DFT results

When a free-standing (011) slab of polar orthorhombic (Pca21) Hf$_{0.5}$Zr$_{0.5}$O$_2$ with 8 cation layers (polar axis c, Hf and Zr in alternate planes, with 1 × (O added as a peroxide) on each face per 37 Å² cell, faces named by its polarization as cut) is calculated with one-shot HSE06 on r²SCAN+rVV10 orbitals and geometries (remark: not checked against measurements; the film left that phase as it relaxed, and what it became depends on the search; the bare film is only metastable), the oxygen adsorption energy E$_{ads}$ per adatom in the peroxo configuration, with respect to the clean film and O$_2$ (exothermic if negative) is -0.670 eV.
We ran r²SCAN+rVV10 on a free-standing (001) film of 6 cation layers cut from polar orthorhombic (Pca21) ZrO2 (polar axis c, with 1 × (O²⁻ added on the positive face and O²⁻ taken off on the negative face) per 27 Å² cell, faces named by its polarization as cut) (remark: not checked against measurements; the film left that phase as it relaxed, and what it became depends on the search; rough, as the bare film leaves this phase) and found that its formation energy per surface charge pair, referenced to the bare film (negative values are favorable) is 0.000 eV.
We ran r²SCAN on r²SCAN+rVV10 geometries on a free-standing (011) slab of polar orthorhombic (Pca21) HfO$_2$ with 8 cation layers (c as the polar axis, uptake of 2 H$_2$O per surface in a 37 Å² cell) (remark: the same calculation in r2SCAN+rVV10 missed its lab check; includes the effect of the field from its faces' net charge; the bare film is only metastable) and found that its integral adsorption energy per H$_2$O, starting from the uncovered film (negative for exothermic uptake) is -1.718 eV.